DFT results

r2SCAN meta-GGA gives AlInZn3Se3S3 [P1] a mean electronic relative permittivity of 5.670 and a long-wavelength refractive index (mean over directions) of 2.381. DFT-LDA predicts that IrZnNaH6 [F-43m] has a mean electronic relative permittivity of 5.784, a long-wavelength refractive index (mean over directions) of 2.405 and a birefringence (extraordinary less ordinary index) of 0.000. DFT (PBEsol) predicts that Cs2PbCl2At2 [I4/mmm] (at 6 GPa) (remark: doubtful: two programs disagree under PBEsol) has a mean electronic relative permittivity of 5.247 and a long-wavelength refractive index (mean over directions) of 2.291. r2SCAN meta-GGA predicts that strontium pyrotantalate (Sr2Ta2O7) [Cmcm] has a mean electronic relative permittivity of 4.123 and a long-wavelength refractive index (mean over directions) of 2.030. r2SCAN meta-GGA predicts that CdBeSe2 [Pmn21] has a mean electronic relative permittivity of 6.147 and a long-wavelength refractive index (mean over directions) of 2.479. BLYP predicts that monoclinic AgCNS has a mean electronic relative permittivity of 4.803 and a long-wavelength refractive index (mean over directions) of 2.192. r2SCAN meta-GGA gives Cd3BeSeTe3 [Amm2] a mean electronic relative permittivity of 7.132 and a long-wavelength refractive index (mean over directions) of 2.671. DFT (PBEsol) predicts that Cu2Na4RbCsS4 [Cmmm] has a mean electronic relative permittivity of 3.777 and a long-wavelength refractive index (mean over directions) of 1.944.